DFT results

Within DFT (r2SCAN), orthorhombic BeSiN2 (space group Pna21) is found to have a mean on-site interatomic force constant (IFC) for Be of 214 N/m, a mean on-site interatomic force constant (IFC) for Si of 592 N/m and a mean on-site interatomic force constant (IFC) for N of 423 N/m. Within r2SCAN+rVV10, CsTlBr4 (cesium tetrabromothallate(III)) (space group P2_12_12_1) is found to have a mean on-site interatomic force constant (IFC) for Cs of 19 N/m, a mean on-site interatomic force constant (IFC) for Tl of 146 N/m and a mean on-site interatomic force constant (IFC) for Br of 55 N/m. Within DFT (r2SCAN), Mg2FeH6 (space group Fm-3m) is found to have a mean on-site interatomic force constant (IFC) for Mg of 84 N/m, a mean on-site interatomic force constant (IFC) for Fe of 562 N/m and a mean on-site interatomic force constant (IFC) for H of 97 N/m. InZnF5 (space group C2/c) was studied in DFT (r2SCAN), where its mean on-site interatomic force constant (IFC) for Zn equals 190 N/m, its mean on-site interatomic force constant (IFC) for In equals 310 N/m and its mean on-site interatomic force constant (IFC) for F equals 119 N/m. Within DFT (r2SCAN), SnIn4MnS8 (space group R3m) is found to have a mean on-site interatomic force constant (IFC) for Mn of 77 N/m, a mean on-site interatomic force constant (IFC) for In of 111 N/m, a mean on-site interatomic force constant (IFC) for Sn of 109 N/m and a mean on-site interatomic force constant (IFC) for S of 102 N/m. InScBa2S5 (space group Cmc2_1) was studied in r2SCAN+rVV10, where its mean on-site interatomic force constant (IFC) for Ba equals 80 N/m, its mean on-site interatomic force constant (IFC) for Sc equals 119 N/m, its mean on-site interatomic force constant (IFC) for In equals 168 N/m and its mean on-site interatomic force constant (IFC) for S equals 102 N/m. Within DFT (r2SCAN), MnMgN2 (space group R-3m) is found to have a mean on-site interatomic force constant (IFC) for Mg of 174 N/m, a mean on-site interatomic force constant (IFC) for Mn of 299 N/m and a mean on-site interatomic force constant (IFC) for N of 251 N/m. GdCuO2 (space group R-3m) was studied in DFT (r2SCAN), where its mean on-site interatomic force constant (IFC) for Gd equals 200 N/m, its mean on-site interatomic force constant (IFC) for Cu equals 184 N/m and its mean on-site interatomic force constant (IFC) for O equals 190 N/m. IrPdB (space group Fdd2) was studied in DFT (r2SCAN), where its mean on-site interatomic force constant (IFC) for Ir equals 312 N/m, its mean on-site interatomic force constant (IFC) for Pd equals 135 N/m and its mean on-site interatomic force constant (IFC) for B equals 164 N/m. Ba7BiB6O18 (space group R-3) was studied in DFT (r2SCAN), where its mean on-site interatomic force constant (IFC) for Ba equals 96 N/m, its mean on-site interatomic force constant (IFC) for Bi equals 237 N/m, its mean on-site interatomic force constant (IFC) for B equals 584 N/m and its mean on-site interatomic force constant (IFC) for O equals 266 N/m. Co2Ca4BaN4 (space group P4/ncc) was studied in DFT (r2SCAN), where its mean on-site interatomic force constant (IFC) for Ba equals 67 N/m, its mean on-site interatomic force constant (IFC) for Ca equals 113 N/m, its mean on-site interatomic force constant (IFC) for Co equals 234 N/m and its mean on-site interatomic force constant (IFC) for N equals 166 N/m. cubic dicalcium silicide was studied in DFT (r2SCAN), where its mean on-site interatomic force constant (IFC) for Ca equals 63 N/m and its mean on-site interatomic force constant (IFC) for Si equals 80 N/m.